DFT results

crystal	case	functional	remark	result
atomic H adsorbed on amorphous Si3N4 with 4.3 NH2 and 4.3 NH per nm²	coverage 0.86 per nm²	r²SCAN+rVV10	a self-trapped state could be lower; one small patch, and a learned potential made the glass; the surface is metastable, as it has a lower form	adsorbate charge state from Bader charge analysis (net charge, electron gain negative) 0.21 e; change in vacuum level on adsorption 1.17 eV; modulus of the adsorbate's Hirshfeld-projected spin magnetic moment 0.14 μB
CH3CH(CH3)OH on PF3/Mo(110) at a precoverage of 3.6 PF3/nm²	1.12 nm² cell	rev-vdW-DF2	-	sum of net atomic Bader charges over the adsorbate 0.06 e; ΔWF on adsorption -0.56 eV; highest harmonic wavenumber of the adsorbate 3451 cm⁻¹